Calculated properties

* bixbyite indium(III) oxide (space group Ia-3, No. 206), Nb on the In site, C2-symmetric In site, charge +2, no free-carrier scattering, 1e20 defects/cm³: HSE06 (partly with r2SCAN force constants) + T-matrix and Boltzmann transport (remark: the same calculation in r2SCAN missed its lab check on dopants that give free carriers) mean phonon-defect scattering rate from the mass change alone (0.5 THz) 0.00053 ns⁻¹, mean phonon-defect scattering rate from the mass change alone (1 THz) 0.0085 ns⁻¹, mean phonon-defect scattering rate from the mass change alone (1.5 THz) 0.044 ns⁻¹, mean phonon-defect scattering rate from the mass change alone (2 THz) 0.15 ns⁻¹, mean phonon-defect scattering rate from the mass change alone (3 THz) 1.1 ns⁻¹, mean phonon-defect scattering rate from the mass change alone (4 THz) 4.6 ns⁻¹
* bare (-111) surface of monoclinic HfO2, Cl atom (bonded to Zr, and to 2 Hf of the surface) of intact adsorbed ZrCl4, coverage 0.76 per nm²: r2SCAN+rVV10 (remark: partly dissociated, with a bond stretched by over 18%) bond length Cl-Zr 2.83 Å, shortest bond length Cl-Hf (to the surface) 2.84 Å, longest bond length Cl-Hf (to the surface) 3.07 Å, height above the adsorbate-free surface's top heavy atom 1.1 Å
* WSi2 (tungsten disilicide) (space group I4/mmm, No. 139), Mo on the Si site: r²SCAN (remark: not checked against measurements; may not be converged with the cell's size) solution energy (against bulk Mo and bulk Si) 3.63 eV
* gaseous GaMe2(Me-amd), name: (N,N'-dimethylacetamidinato)dimethylgallium: ωB97X-D3(BJ) Ga-C distance (center to ligand) 1.972 Å, Ga-N distance (center to ligand) 2.029 Å, C-Ga-C angle 125 degrees, C-Ga-N angle 113 degrees, N-Ga-N angle 65 degrees
* amorphous MoO3, OH coverage 4.1 nm⁻² (native MoOx model), reaction Ru(dmbd)(CO)3 → Ru(dmbd)(CO)2* + CO (Ru(dmbd)(CO)3 = tricarbonyl(2,3-dimethylbutadiene)ruthenium), 1.46 nm² cell: optB88-vdW//r2SCAN+rVV10 (remark: r2SCAN+rVV10 missed its lab check on barriers; an approximate top, which may be no true saddle; an electron probably moves on adsorption; its electronic state is in doubt; one patch of a glass that a learned potential made) activation barrier (from the adsorbed state) 0.98 eV
* reactant-side complex (gas-phase silylation, CuI + Si2H6 → Cu(SiH3) + SiH3I), singlet: r2SCAN-D4//ωB97X-D3(BJ) (remark: not checked against measurements) enthalpy at 298 K relative to the separated reactants -124.5 kJ/mol
* InGaZnO4 (amorphous), O atom (bonded to 2 In and 1 Ga; 3.53 Å from the defect) at an O vacancy (charge 0; the missing O was bonded to 2 In and 1 Zn; nearest metals In at 1.7 Å, In at 2.0 Å, Zn at 2.6 Å, Ga at 3.4 Å and Ga at 3.7 Å): HSE06 on r2SCAN geometries (remark: such values missed their lab check; a learned potential made the glass) quadrupole coupling C_Q of ¹⁷O 5.77 MHz
* a-InGaO (In:Ga = 1:5), Ga atom (neighbours O at 1.90, 1.92, 1.94, 1.95 and 2.02 Å; H at 2.07 Å; nearest metal Ga at 2.90 Å; 2.07 Å from the defect) at interstitial H (charge 0; as H on metal; nearest metals Ga at 2.1 Å, Ga at 2.1 Å, Ga at 2.6 Å, Ga at 3.0 Å and Ga at 3.1 Å): LAK on r2SCAN geometries (remark: a learned potential made the glass; the isotropic part lacks core polarization; this form is never the stable one in HSE06) isotropic ⁶⁹Ga hyperfine coupling -129 MHz, principal ⁶⁹Ga hyperfine value (smallest in size) -114 MHz, principal ⁶⁹Ga hyperfine value (middle in size) -136 MHz, principal ⁶⁹Ga hyperfine value (largest in size) -138 MHz
* 8-layer WS2 with AbA BcB CaC AbA BcB CaC AbA BcB stacking, sites lettered from the bottom, anions in capitals: DFT-LDA (remark: not checked against measurements) valence band maximum relative to the vacuum above -5.395 eV, conduction band minimum relative to the vacuum above -4.744 eV
* amorphous SiO2 surface with an OH density of 4.1 nm⁻², reaction [C6H5O3P]H* + MoCl5 → [C6H5O3P]MoCl4* + HCl at a full inhibitor layer of phenylphosphonic acid (bound by PhPO3H2 + OH* → PC6H6O3* + H2O; 3.4 per nm²), less one molecule per cell,, 1.45 nm² cell, gas at 10 Pa: transition-state theory on HSE06-D3(BJ)//r2SCAN+rVV10 (remark: not checked against measurements; from a constrained structure, not a true saddle; one patch of a glass that a learned potential made; the products lie above the transition state; the slab has a lower form; with estimated vibrations) Arrhenius activation energy of the reaction from the adsorbed state (400 °C) 1.69 eV, log10 of the rate constant of the reaction from the adsorbed state in s⁻¹ (400 °C) 0.5, log10 of the reaction probability per collision (400 °C) -4.5
* gas-phase dissociative electron attachment e⁻ + GeMe3(NCO) → GeMe3⁻ + NCO: B2GP-PLYP-D3(BJ)//ωB97X-D3(BJ) (remark: not checked against measurements) thermochemical threshold energy at 0 K 3.53 eV
* wurtzite cadmium selenide (space group P63mc, No. 186), Na on the Cd site, with the pure elements as reservoirs: HSE (remark: not checked against measurements) formation energy with Fermi level in mid gap 0.40 eV, most stable charge with Fermi level in mid gap -1 e, formation energy with Fermi level at valence band top (charge -1) 1.20 eV
* Be–Sc pair (neutral atoms, isolated), lowest electronic state found, relative to the separate atoms: scalar-relativistic CCSD(T) (remark: not checked against measurements) interaction energy (1.5 Å apart) 4.772 eV, interaction energy (1.6 Å apart) 3.773 eV, interaction energy (2 Å apart) 1.033 eV
* adsorbate-free CoSi2(111) cut to expose an intact Si-Co-Si sandwich layer, surface Co atom (bonded to 7 Si, and to O of the adsorbate; 0.5 Å below the adsorbate-free surface's top heavy atom) beside intact adsorbed OH, coverage 0.91 per nm²: PBEsol ΔSCF on r2SCAN+rVV10 geometries (remark: its lab check passed, but had no case like this) core-level Co 2p3/2 binding-energy shift (relative to the substrate's own line) -0.33 eV
* dissociation of adsorbed CH3N(C)CH2CH2NC into adsorbed CH3N(C)CH2CHNC and H on the Al/Co-terminated CoAl(110) surface: optB88-vdW//rev-vdW-DF2 (remark: not checked against measurements) reaction energy (each species adsorbed separately) 0.11 eV
* clean Pt(111), ordered monolayer of the thiol C12H26S (R-SH → RS* + ½ H2, R = dodecyl), 3.75 molecules per nm², 1 per cell: rev-vdW-DF2 (remark: this kind of calculation missed its lab check) monolayer thickness (from the uncoated surface's top atom to the molecules', not counting H) 12.1 Å